Calculated properties

1. ferroelectric orthorhombic zirconium oxide, substitutional Re impurity at the Zr site (Re_Zr): HSE06 distance from the Re atom to its nearest neighbour, O (charge +3) 1.73 Å, displacement of the Re atom from the lattice site (charge +3) 0.27 Å, distance from the Re atom to its nearest neighbour, O (charge +2) 1.81 Å, displacement of the Re atom from the lattice site (charge +2) 0.06 Å, distance from the Re atom to its nearest neighbour, O (charge +1) 1.94 Å, displacement of the Re atom from the lattice site (charge +1) 0.06 Å